CsAgCdTe2 (I-4m2), Bi replacing Te (Bi_Te), with 25% bismuth by DFT-LDA => theoretical largest energy gap near the Fermi level 0.588 eV, theoretical energy gap between occupied and unoccupied states 0.000 eV
TaRhCuGa(110) surface (F-43m), 6.5 Å thick film by optB88-vdW => work function φ 4.78 eV
ZrI4 (C2/c), neutral I vacancy (V_I) (site 3 of 4), 40-atom simulation cell, Zr-rich chemical potentials by r2SCAN+D3(BJ) => defect formation energy 1.23 eV
LaYO4(010) surface (Cm), 4.0 Å thick film by EV93 => theoretical energy gap 2.56 eV
Nb5W4Mo (P4/mmm) by r2SCAN meta-GGA => electronic DOS in a window of about ±0.2 eV centered on the Fermi energy 0.663 states/eV per atom
HfZr3Co4Ni4In4 (P-43m) by HSE06 hybrid DFT => average volume per atom 15.7 Å³/atom
ZrTaCoSi2 (I-4m2) by r2SCAN meta-GGA => electronic DOS in a window of about ±0.2 eV centered on the Fermi energy 0.484 states/eV per atom, spin polarization ratio near the Fermi energy 5.32 %, arithmetic mean of the Voigt and Reuss shear moduli 64.38 GPa, VRH Young's modulus 171.1 GPa, C11 219.0 GPa, C12 139.0 GPa
Mg3Zn4O7 (C2) by r2SCAN meta-GGA => unit-cell edge length a 10.14 Å, unit cell dimension b 4.562 Å, c lattice constant 7.225 Å
MnCu2In(110) surface (Fm-3m), 4.3 Å thick film by AM05 => surface energy per unit area 1.53 J m⁻²
MgPdCuO4 (Imma), neutral Mg-on-Pd antisite defect (Mg_Pd), 28-atom supercell by r2SCAN+D3(BJ)-ATM => net μ_spin per cell 6 μ_B, maximum local spin moment 0.862 μ_B
ScOBr (Pmmn), 2D sheet, 2 monolayers by r2SCAN+D3(BJ)-ATM => harmonic mean of the directional hole effective masses 1.137 m_0
Ta2WMoSe8 (P3m1), I replacing Se (I_Se) (site 1 of 8), 1 in every 24 substituted by rVV10 => electronic DOS in a window of about ±0.4 eV centered on the Fermi energy 0.361 states/eV per atom
HfZrGe2 (Pmc21), (010) surface, 10.7 Å film by r2SCAN meta-GGA => electronic DOS in a window of about ±0.2 eV centered on the Fermi energy 0.677 states/eV per atom
Hf2SnGeO8 (Pmmm), N replacing O (N_O) (next to 1 Hf and 2 Sn), 1 in every 24 substituted by r2SCAN meta-GGA => net μ_spin per cell 1 μ_B, maximum local spin moment 0.745 μ_B
Y3Au2Ge4(110) surface (C2/m), 8.0 Å thick film by r2SCAN meta-GGA => electronic DOS in a window of about ±0.2 eV centered on the Fermi energy 0.222 states/eV per atom
Sc2TeS(11-20) surface (P63/mmc), 3.8 Å thick film by MACE-MPA-0 (machine-learned potential) => surface energy per unit area 0.65 J m⁻²
Pb8Sn2Se5Te5 (P1), S replacing Te (S_Te) (site 2 of 5), 1 in every 10 substituted by DFT-LDA (remark: doubtful: it includes the strain energy of another functional's geometry) => energy of substitution -0.23 eV
Cd6Zn2Se5Te3 (P3m1), P replacing Se (P_Se) (site 2 of 5), 1 in every 15 substituted by HSE06 hybrid DFT => theoretical energy gap between occupied and unoccupied states 0.000 eV
MgSc2Au4In (R-3m), neutral In-on-Au antisite defect (In_Au) (next to 6 Au, 1 In, 3 Mg and 4 Sc), 32-atom supercell by r2SCAN meta-GGA => mean outward relaxation of the nearest neighbours around the defect 0.017 Å, max. displacement of host atoms 0.100 Å
Ba3Au(11-20) surface (R-3m), 13.8 Å thick film by r2SCAN+D4+SOC => work function φ 2.37 eV
TiAu2Sn (P4/mmm) by r2SCAN meta-GGA => unit-cell edge length a 4.145 Å, c lattice constant 4.246 Å
Co8Ga (I4/mmm) by r2SCAN meta-GGA => polycrystalline transverse sound velocity 3.147 km/s, θD from elastic constants 469.1 K
Ba2Ag2CoO2Se2(100) surface (I4/mmm), 6.0 Å thick film by DFT-LDA => net magnetization 0.24 μB/atom
InAl5As6 (Pm) by TPSS => harmonic mean of the directional hole effective masses 0.247 m_0
HgF2 (Fm-3m), (110) surface, 21.5 Å film by GGA-PBEsol => theoretical energy gap 0.89 eV
LuScS2Br2, 2D sheet by GGA-PBEsol (remark: doubtful) => electron affinity χ 4.55 eV
Ba3SrMg4Ag4 (Amm2) by DFT-LDA (remark: doubtful: it includes the strain energy of another functional's geometry) => ΔEf -0.17 eV/atom
CoAgCu2 (R3m) by PET-OMat-S (machine-learned potential) => ΔEf 0.22 eV/atom
4H-NbSe2, Hf replacing Nb (Hf_Nb) (site 3 of 3), 1 in every 12 substituted by GFN1-xTB (tight binding) => electronic DOS in a window of about ±0.4 eV centered on the Fermi energy 1.031 states/eV per atom
Ca2IrPt3Si4 (C222), Zr substituting for Ca, 1 in 6 by HSEsol => electronic DOS in a window of about ±0.4 eV centered on the Fermi energy 0.262 states/eV per atom
LiRuBi2O6 (P21/c) by r2SCAN meta-GGA (remark: not the ground state) => unit-cell edge length a 5.414 Å, unit cell dimension b 5.864 Å, c lattice constant 9.380 Å
Ca2GeS4 (P21), neutral Ca vacancy (V_Ca) (site 1 of 2), 28-atom supercell by HSE12 => theoretical largest energy gap near the Fermi level 3.792 eV, theoretical energy gap between occupied and unoccupied states 3.792 eV